An O atom (bonded to 3 Ga; 3.75 Å from the defect) at an O vacancy (charge +2; the missing O was bonded to 3 Ga; nearest metals Ga at 2.1 Å, Ga at 2.3 Å, Ga at 2.7 Å, Ga at 2.7 Å and Ga at 3.8 Å) in amorphous In-Ga oxide (In:Ga = 1:5) was studied in LAK on r2SCAN geometries (remark: such values missed their lab check; a learned potential made the glass), where its quadrupole coupling C_Q of ¹⁷O equals 3.62 MHz. An O atom (bonded to 3 Ga; 3.09 Å from the defect) at an O vacancy (charge +2; the missing O was bonded to 3 Ga; nearest metals Ga at 2.4 Å, Ga at 2.5 Å, Ga at 2.7 Å, Ga at 3.1 Å and Ga at 3.7 Å) in Ga2O3 (amorphous) was studied in HSE06 on r2SCAN geometries (remark: such values missed their lab check; a learned potential made the glass; includes a lasting rearrangement of the glass), where its quadrupole coupling C_Q of ¹⁷O equals 6.73 MHz. An O atom (bonded to 2 Ga and 1 Zn at 1.85 to 2.00 Å) in a-InGaZnO (In:Ga:Zn = 3:2:1) (defect-free, quenched sample 4) was studied in r2SCAN (remark: such values missed their lab check; a learned potential made the glass), where its quadrupole coupling C_Q of ¹⁷O equals 5.69 MHz and its field-gradient asymmetry η equals 0.68. An O atom (bonded to 3 In at 2.05 to 2.08 Å) in a-InGaZnO (In:Ga:Zn = 2:1:3) (defect-free, quenched sample 5) was studied in r2SCAN (remark: such values missed their lab check; a learned potential made the glass), where its quadrupole coupling C_Q of ¹⁷O equals 5.76 MHz and its field-gradient asymmetry η equals 0.10. Within r2SCAN, an O atom (bonded to 3 In; 3.68 Å from the defect) at interstitial H (charge -1; as H on metal; nearest metals In at 1.9 Å, In at 1.9 Å, In at 2.3 Å, In at 3.0 Å and Zn at 3.6 Å) in amorphous In-Zn oxide (In:Zn = 5:1) (remark: such values missed their lab check; a learned potential made the glass; usually not the lowest form at this charge) is found to have a quadrupole coupling C_Q of ¹⁷O of 6.06 MHz and a field-gradient asymmetry η of 0.24. Within LAK on r2SCAN geometries, an O atom (bonded to 1 In and 3 Zn; 2.94 Å from the defect) at an O vacancy with one H 2.3 Å away (charge -1; as H on metal; the missing O was bonded to 1 In and 4 Zn; the metals nearest to the vacant site are Zn at 1.5 Å, Zn at 1.7 Å, Zn at 2.0 Å, Zn at 2.4 Å and In at 2.4 Å) in amorphous In-Zn-O with In:Zn = 1:5 (remark: such values missed their lab check; a learned potential made the glass; it may ionize in a larger cell; metals trap two of the electrons, and in HSE06 such forms are almost never as stable as charge +1) is found to have a quadrupole coupling C_Q of ¹⁷O of -2.70 MHz. An O atom (bonded to 2 In and 2 Zn at 1.94 to 2.10 Å) in amorphous In-Zn-O with In:Zn = 1:1 (defect-free, quenched sample 6) was studied in r2SCAN (remark: such values missed their lab check; a learned potential made the glass), where its quadrupole coupling C_Q of ¹⁷O equals -2.08 MHz and its field-gradient asymmetry η equals 0.66. Within r2SCAN, an O atom (bonded to 2 Ga and 1 Zn; 3.91 Å from the defect) at an O vacancy (charge +2; the missing O was bonded to 2 Ga and 1 Zn; nearest metals Ga at 1.9 Å, Ga at 2.0 Å, Zn at 2.0 Å, Zn at 3.2 Å and Ga at 3.3 Å) in amorphous Ga-Zn oxide (Ga:Zn = 2:1) (remark: such values missed their lab check; a learned potential made the glass; includes a lasting rearrangement of the glass) is found to have a quadrupole coupling C_Q of ¹⁷O of 5.77 MHz and a field-gradient asymmetry η of 0.58. Within r2SCAN, an O atom (bonded to 3 In and 1 Ga at 1.94 to 2.25 Å) in amorphous In-Ga-O with In:Ga = 1:1 (defect-free, quenched sample 8) (remark: such values missed their lab check; a learned potential made the glass; the sign means little, as η is near 1) is found to have a quadrupole coupling C_Q of ¹⁷O of -2.15 MHz and a field-gradient asymmetry η of 0.91. Within HSE06 on r2SCAN geometries, an O atom (bonded to 3 In and 1 Ga; 3.88 Å from the defect) at interstitial H (charge -1; as H on metal; nearest metals Ga at 1.7 Å, In at 2.0 Å, Ga at 2.6 Å, In at 3.6 Å and Ga at 3.7 Å) in amorphous In-Ga-O with In:Ga = 3:1 (remark: such values missed their lab check; a learned potential made the glass; usually not the lowest form at this charge) is found to have a quadrupole coupling C_Q of ¹⁷O of 2.62 MHz. An O atom (bonded to 2 Ga and 2 Zn at 1.90 to 2.26 Å) in a-InGaZnO (In:Ga:Zn = 1:3:6) (defect-free, quenched sample 5) was studied in r2SCAN (remark: such values missed their lab check; a learned potential made the glass), where its quadrupole coupling C_Q of ¹⁷O equals 2.57 MHz and its field-gradient asymmetry η equals 0.60. An O atom (bonded to 3 Ga at 1.90 to 1.96 Å) in amorphous Ga-Zn-O with Ga:Zn = 5:1 (defect-free, quenched sample 3) was studied in r2SCAN (remark: such values missed their lab check; a learned potential made the glass), where its quadrupole coupling C_Q of ¹⁷O equals -4.73 MHz and its field-gradient asymmetry η equals 0.80. Within HSE06 on r2SCAN geometries, an O atom (bonded to 1 In, 1 Ga and 2 Zn; 2.90 Å from the defect) at an O vacancy holding one H (charge -1; as H on metal; the missing O was bonded to 1 In and 2 Zn; nearest metals Zn at 1.8 Å, In at 1.9 Å, Zn at 1.9 Å, In at 3.1 Å and Ga at 3.5 Å) in a-InGaZnO (In:Ga:Zn = 3:1:2) (remark: such values missed their lab check; a learned potential made the glass; it may ionize in a larger cell; metals trap two of the electrons, and in HSE06 such forms are almost never as stable as charge +1; the sign means little, as η is near 1) is found to have a quadrupole coupling C_Q of ¹⁷O of -2.45 MHz. Within r2SCAN, an O atom (bonded to 2 In, 1 Ga and 1 Zn; 3.55 Å from the defect) at interstitial H (charge -1; as a hydroxyl; nearest metals In at 2.6 Å, Zn at 2.8 Å, In at 2.8 Å, In at 2.9 Å and In at 3.0 Å) in a-InGaZnO (In:Ga:Zn = 3:1:1) (remark: such values missed their lab check; a learned potential made the glass; it may ionize in a larger cell; metals trap two of the electrons, and in HSE06 such forms are almost never as stable as charge +1; includes a lasting rearrangement of the glass) is found to have a quadrupole coupling C_Q of ¹⁷O of -2.26 MHz and a field-gradient asymmetry η of 0.45. Within HSE06 on r2SCAN geometries, an O atom (bonded to 4 In at 2.08 to 2.32 Å) in amorphous In-Zn oxide (In:Zn = 2:1) (defect-free, quenched sample 4) (remark: such values missed their lab check; a learned potential made the glass) is found to have a quadrupole coupling C_Q of ¹⁷O of 3.66 MHz. An O atom (bonded to 1 In and 2 Ga at 1.83 to 2.20 Å) in a-InGaZnO (In:Ga:Zn = 1:4:1) (defect-free, quenched sample 6) was studied in HSE06 on r2SCAN geometries (remark: such values missed their lab check; a learned potential made the glass), where its quadrupole coupling C_Q of ¹⁷O equals 5.48 MHz.